| Compound | Space group | Case | Functional | Remark | Result |
|---|---|---|---|---|---|
| corundum (aluminum(III) oxide) | - | C_Al-C_O associate, charge 0, spin 1/2, about C1 symmetry, nucleus: O with 4 Al at 1.86 to 1.98 Å, 2.78 Å from the atom with the most spin | HSE | - | isotropic part of the ¹⁷O hyperfine tensor -16.1 MHz; anisotropic ¹⁷O hyperfine coupling constant b (A∥ = a + 2b) -6.07 MHz; ¹⁷O quadrupolar coupling constant CQ 2.30 MHz; ηQ 0.57; Voronoi spin population of the atom 0.036 electrons; integrated s spin density inside the atomic PAW sphere 0.002 electrons |
| monoclinic HfO2 | P21/c | In on Hf's site next to interstitial Li, charge -1, spin 1/2, about C1 symmetry, nucleus: O with 4 Hf at 2.12 to 2.28 Å, 2.14 Å from the atom with the most spin | r2SCAN on HSE06 geometries | this charge is never the stable one; in a test radical the isotropic part was over 25% off the all-electron value | isotropic part of the ¹⁷O hyperfine tensor -6.08 MHz; anisotropic ¹⁷O hyperfine coupling constant b (A∥ = a + 2b) -6.61 MHz |
| monoclinic ZrO2 | P21/c | S on O's site, charge +1, spin 1/2, on the O site with 3 Zr at a mean 2.09 Å, about C1 symmetry, nucleus: O with 4 Zr at 2.14 to 2.33 Å, 2.95 Å from the atom with the most spin | PBEsol on HSE06 geometries | this charge is never the stable one | isotropic part of the ¹⁷O hyperfine tensor -5.62 MHz; anisotropic ¹⁷O hyperfine coupling constant b (A∥ = a + 2b) -2.50 MHz; ¹⁷O quadrupolar coupling constant CQ -0.75 MHz; Voronoi spin population of the atom 0.016 electrons |
| ordered Hf₀.₅Zr₀.₅O₂ | Pc, #7 | Si_Hf-V_O associate, polar orthorhombic phase, Hf and Zr in alternate (001) planes, charge -1, spin 1/2, on the O site with 2 Hf and 1 Zr at a mean 2.11 Å, about C1 symmetry, nucleus: O with 1 Si at 1.73 Å, 1 Hf at 2.09 Å and 1 Zr at 2.28 Å, 1.73 Å from the atom with the most spin | r2SCAN on HSE06 geometries | in a test radical the isotropic part was over 25% off the all-electron value | isotropic part of the ¹⁷O hyperfine tensor -18.7 MHz; anisotropic ¹⁷O hyperfine coupling constant b (A∥ = a + 2b) -5.34 MHz |
| low quartz (silicon(IV) oxide) | - | point defect Ir_Si, charge -1, spin 1, about C2 symmetry, nucleus: O with 1 Si at 1.60 Å and 1 Ir at 1.94 Å, 1.94 Å from the atom with the most spin, mean of 2 alike | HSE | - | isotropic part of the ¹⁷O hyperfine tensor -2.80 MHz; anisotropic ¹⁷O hyperfine coupling constant b (A∥ = a + 2b) -7.67 MHz; Voronoi spin population of the atom 0.148 electrons; integrated s spin density inside the atomic PAW sphere 0.001 electrons; local p-channel spin population (PAW-sphere projection) 0.105 electrons |